Simulation summary

NbWReS6 (space group P21/m) (scheme: MBD-FI, parts: layers) was studied in HSE06+MBD-FI (on r2SCAN's structures), where its exfoliation energy in HSE06+MBD-FI equals 17.9 meV/Å².